Calculated properties

## MgHfNi2Bi2 [#43], neutral Hf self-interstitial, 24-atom host supercell, chemical potentials taken from the elemental phases
TM results
remark: doubtful: it includes the strain energy of another functional's geometry
formation energy: 2.33 eV

## Ta2Cr2O11 [R-3m], H substituting for O (site 3 of 3), 1 in 22
DSH results
calculated gap between filled and empty levels: 3.334 eV
net spin moment of the cell: 1 μB

## Ba2LaRuO6 [#148], Lu dopant on a Ba site, 1 of 6 replaced
WC results
remark: not the ground state; doubtful: it includes the strain energy of another functional's geometry
substitution energy: -0.79 eV

## Zr3NbAl12 [#99], neutral Zr-site vacancy (site 1 of 3), 64 atoms/cell
DFT (r2SCAN) results
mean outward shift of the defect site's first shell of neighbours: -0.066 Å
largest shift of a host atom: 0.131 Å

## GdBiO4 [#14], (001) facet, 7.7 Å thin film
DFT (PBEsol) results
electron affinity: 5.44 eV

## ordered Hg0.25Zn0.75S [#31], Bi dopant on a S site (site 2 of 3), 1 of 16 replaced
DFT (PBEsol) results
net spin moment of the cell: 0.991 μB
largest spin moment on one atom: 0.197 μB

## ScGa2Al3N6 [P3m1], O substituting for N (site 4 of 6), 1 in 18
hybrid DFT (HSE06) results
remark: doubtful
net spin moment of the cell: 0.500 μB
largest spin moment on one atom: 0.074 μB

## InNiF6 [R-3], (10-10) surface, 5.8 Å film
DFT (r2SCAN) results
surface energy: 0.59 J/m2

## HfGaAl2 [#139], Si dopant on an Al site, 1 of 18 replaced
HSE12s results
density of states within about 0.4 eV of the Fermi level: 0.234 states/eV per atom

## Sr2BiSbO2Te3 [#8]
DFT (r2SCAN) results
energy of mixing from Sr2Bi2O2Te3 and Sr2Sb2O2Te3 in the C2/m structure: -0.373 meV/atom

## Ni5Ge [#65]
hybrid DFT (HSE06) results
density of states within about 0.2 eV of the Fermi level: 0.256 states/eV per atom
spin polarisation near the Fermi level: -0.17 %
largest spin moment on one atom: 0.834 μB

## Fe2Ir9Rh [P4/mmm], neutral Rh vacancy, 48-atom cell
MS0 results
remark: doubtful
net spin moment of the cell: 25.07 μB

## MnGeCl4 [#12], neutral Mn-site vacancy, 36 atoms/cell
r²SCAN+rVV10 results
net spin moment of the cell: 23 μB
largest spin moment on one atom: 4.523 μB

## WMo3Se4Te4 [#25], Ta dopant on a Mo site (site 3 of 3), 1 of 6 replaced
hybrid DFT (HSE06) results
remark: doubtful: it includes the strain energy of another functional's geometry
substitution energy: -0.16 eV

## Co2AlSi2 [#164]
TM results
density of states within about 0.4 eV of the Fermi level: 0.339 states/eV per atom

## MgCd3SeTe3 [#38], S dopant on a Se site, 1 of 4 replaced
hybrid DFT (HSE06) results
calculated widest gap near the Fermi level: 1.538 eV
calculated gap between filled and empty levels: 1.538 eV

## C14 TiZn2 [#194], (10-10) facet, 8.6 Å thin film
PBEsol+DMFT results
largest lasting moment of a d shell in the paramagnet: 0.934 μB
largest instantaneous moment of a d shell: 1.942 μB
mass enhancement of the quasiparticles: 1.714

## CoAl12 [#204]
hybrid DFT (HSE06) results
remark: doubtful: it includes the strain energy of another functional's geometry
formation energy: -0.03 eV/atom

## Ga2AlNP2 [#119], (100) facet, 3.6 Å thin film
HISS results
ionization energy: 6.05 eV

## LaAuAgGe2 [#119], (100) facet, 8.7 Å thin film
hybrid DFT (HSE06) results
density of states within about 0.2 eV of the Fermi level: 0.410 states/eV per atom

## Ti4As3 [#220], Zn dopant on an As site, 1 of 12 replaced
DFT (r2SCAN) results
substitution energy: 1.69 eV

## beryllium telluride (BeTe) [#216], Ge dopant on a Te site, 1 of 27 replaced
DFT (r2SCAN) results
net spin moment of the cell: 2 μB
largest spin moment on one atom: 0.403 μB

## Li5ReN4 [#59], (010) facet, 13.4 Å thin film
MS-PBEl results
calculated band gap: 2.74 eV

## Mg6RhPt [C2/m], neutral Rh vacancy, 32-atom cell
hybrid DFT (HSE06) results
density of states within about 0.4 eV of the Fermi level: 0.293 states/eV per atom